DFT results

(100) Fe3PtNi2 surface in Cmmm, No. 65, 7.2 Å slab
functional: LDA
remark: doubtful: it includes the strain energy of another functional's geometry
surface energy: 3.11 J/m2

CsClF in I4/mmm, (110) surface, 6.0 Å film
functional: HSE06
surface energy: 0.08 J/m2

(010) GaAl2Sb3 surface in Cc, No. 9, 13.0 Å slab
functional: r2SCAN+D4
remark: doubtful: it includes the strain energy of another functional's geometry
surface energy: 0.70 J/m2

(101) TiNb2Ru3 surface in P4/mmm, No. 123, 11.6 Å slab
functional: GGA-PBEsol
surface energy: 2.73 J/m2

(100) Cu2Zn3 surface in Fdd2, No. 43, 8.7 Å slab
functional: r²SCAN
surface energy: 1.08 J/m2

(11-20) PdAl4Si surface in R-3m, No. 166, 8.5 Å slab
functional: vdW-DF-cx
remark: doubtful: it includes the strain energy of another functional's geometry
surface energy: 1.22 J/m2

Al4PAs3 in P3m1, (11-20) surface, 7.9 Å film
functional: GGA-PBEsol
surface energy: 0.75 J/m2

MgNi2H3 in Cmce, (110) surface, 4.0 Å film
functional: r2SCAN+rVV10
remark: doubtful: it includes the strain energy of another functional's geometry
surface energy: 1.21 J/m2

Rh2Pd in P-3m1, (0001) surface, 6.6 Å film
functional: HSE06
remark: doubtful: it includes the strain energy of another functional's geometry
surface energy: 2.51 J/m2

(100) Rh2PdSn surface in I4/mmm, No. 139, 8.1 Å slab
functional: mBEEF
remark: doubtful: it includes the strain energy of another functional's geometry
surface energy: 1.56 J/m2

(100) Ag2SiSe3 surface in Cmc21, No. 36, 6.0 Å slab
functional: revTPSS
remark: doubtful: it includes the strain energy of another functional's geometry
surface energy: 0.08 J/m2

(110) MnNiSn surface in F-43m, No. 216, 10.2 Å slab
functional: MS-B86bl
remark: doubtful: it includes the strain energy of another functional's geometry
surface energy: 1.27 J/m2

(100) Zr3Nb2N5 surface in C2/m, No. 12, 9.2 Å slab
functional: PET-OMat-S (machine-learned potential)
surface energy: 2.14 J/m2

(110) CoNiCuAl surface in F-43m, No. 216, 6.0 Å slab
functional: MACE-MPA-0 (machine-learned potential)
surface energy: 1.89 J/m2

(10-11) Y3Se2 surface in R-3c, No. 167, 8.5 Å slab
functional: r²SCAN
surface energy: 0.89 J/m2

Y3Rh2Au3 in P-62m, (10-10) surface, 12.3 Å film
functional: HSE06
remark: doubtful: it includes the strain energy of another functional's geometry
surface energy: 1.46 J/m2

InMnF3 in C2/m, (100) surface, 10.8 Å film
functional: MACE-MPA-0 (machine-learned potential)
remark: not the ground state
surface energy: 0.21 J/m2

(101) Ba9In4 surface in I4/m, No. 87, 16.2 Å slab
functional: HISS
remark: doubtful: it includes the strain energy of another functional's geometry
surface energy: 0.34 J/m2

(100) Ga2AlN2P surface in Imm2, No. 44, 8.5 Å slab
functional: PBEsol+D3(BJ)
remark: doubtful: it includes the strain energy of another functional's geometry
surface energy: 1.62 J/m2

CsHO in Pnma, (100) surface, 6.6 Å film
functional: r²SCAN
surface energy: 0.23 J/m2

Cd6SSe5 in Cmmm, (100) surface, 8.4 Å film
functional: MS0
remark: doubtful: it includes the strain energy of another functional's geometry
surface energy: 0.28 J/m2

(001) IrBiO4 surface in P21/c, No. 14, 11.0 Å slab
functional: MACE-MPA-0 (machine-learned potential)
surface energy: 0.59 J/m2

(110) Sc3CoZn2 surface in P4/mmm, No. 123, 6.8 Å slab
functional: r²SCAN
remark: doubtful
surface energy: 1.56 J/m2

Ba5AuAg4 in P4/mmm, (110) surface, 8.5 Å film
functional: HISS
remark: doubtful: it includes the strain energy of another functional's geometry
surface energy: 0.43 J/m2